DFT results

Within r2SCAN, RbKTiCl₆ [F-43m] (remark: doubtful: the cell and its end members may not have kept one structure) is found to have an energy of mixing from K2TiCl6 and Rb2TiCl6 in the Fm-3m structure of 1.034 meV/atom.